According to r2SCAN ΔSCF on r2SCAN+rVV10 geometries, a Cl atom (bonded to Al; accepting an H bond from O) of intact adsorbed AlMe2Cl on SiO2(10-10) (α-quartz) hydroxylated with 7.6 vicinal silanols per nm² (coverage 0.76 per nm²) (remark: not checked against measurements) has a core-level Cl 2p3/2 binding-energy shift relative to Cl bonded to Al in gaseous AlMe2Cl of -0.95 eV, an initial-state part of the Cl 2p3/2 shift (relative to Cl bonded to Al in gaseous AlMe2Cl) of -0.16 eV and a final-state (screening) part of the Cl 2p3/2 shift (relative to Cl bonded to Al in gaseous AlMe2Cl) of -0.79 eV. According to r2SCAN on HSE06 geometries, the Zr_Hf–Va_O center in monoclinic HfO2 (charge -1, spin 1/2, on the O site with 4 Hf at a mean 2.20 Å, about C1 symmetry, nucleus: Hf with 7 O at 2.05 to 2.26 Å, 3.41 Å from the atom with the most spin) (remark: hardly checked against measurements for such a metal; the orbital term is left out, and may be large; the isotropic part lacks core polarization) has a ¹⁷⁷Hf isotropic hyperfine parameter a_iso of 6.79 MHz and a ¹⁷⁷Hf anisotropic hyperfine parameter b (A∥ = a + 2b) of -0.18 MHz. According to DD-RSH-CAM, Fe on Sn's site in Zn2SnO4 (P4122) (remark: this charge state isn't settled) has a nearest-neighbour Fe–O distance, charge state +4 of 1.98 angstrom, a displacement of Fe from the lattice site in charge state +4 of 0.19 angstrom, a nearest-neighbour Fe–O distance, charge state +2 of 1.90 angstrom, a displacement of Fe from the lattice site in charge state +2 of 0.37 angstrom, a nearest-neighbour Fe–O distance, charge state 0 of 1.95 angstrom and a displacement of Fe from the lattice site in charge state 0 of 0.12 angstrom. According to ωB97M-V/SMD//B3LYP-D4, Si-O bond breaking by HF(aq) in SiO2 modeled as a Si(OH)3-OSi(OH)2F cluster (3 further explicit waters, etchant at 1 mol/L, associative path) (remark: this method missed its lab check) has a Gibbs free energy change from the separated reactants to the product complex at 25 °C of 5.7 kJ mol⁻¹. According to LAK on r2SCAN geometries, a Zn atom (bonded to 4 O; 3.83 Å from the defect) at an O vacancy holding one H (charge +1; as H on metal; the missing O was bonded to 1 In and 2 Ga; nearest metals Ga at 1.8 Å, In at 1.9 Å, Ga at 2.8 Å, Ga at 3.3 Å and Ga at 3.4 Å) in amorphous In-Ga-Zn oxide (In:Ga:Zn = 2:3:1) (remark: such values missed their lab check; a learned potential made the glass) has a C_Q (e²qQ/h) of ⁶⁷Zn of 21.7 MHz. According to r2SCAN+rVV10, a 2-atom Co cluster on bare wurtzite ZnO(10-10) (lowest form found, unreacted with the surface) (remark: this method missed its lab check; rests on an intact structure that is metastable against reacting with the surface) has a per-atom dissociation energy of the supported cluster into isolated adatoms of 0.43 eV, a reaction energy for cluster(N) → cluster(N−1) + isolated adatom, all adsorbed of 0.85 eV and a cohesive energy per atom of the adsorbed cluster, including its bonding to the surface, vs. free atoms (positive = bound) of 2.90 eV. At the r2SCAN level, Ta diffusion along the Σ13 (31-40)[0001] symmetric tilt grain boundary in hcp Ru (remark: this method missed its lab check; may depend on the cell's width) shows an activation energy in the easiest direction minus the bulk value of -1.89 eV and a minimum Qgb plus segregation energy, relative to lattice diffusion of -2.78 eV. At the LAK on r2SCAN geometries level, an O atom (bonded to 2 Ga and 1 Zn; 2.67 Å from the defect) at an O vacancy (charge 0; the missing O was bonded to 1 Ga and 3 Zn; nearest metals Zn at 1.5 Å, Zn at 1.6 Å, Zn at 1.9 Å, Ga at 1.9 Å and Zn at 3.7 Å) in a-Ga-Zn-O (cation ratio Ga:Zn = 1:1) (remark: such values missed their lab check; a learned potential made the glass) shows a nuclear quadrupole coupling constant C_Q of ¹⁷O of 4.56 MHz.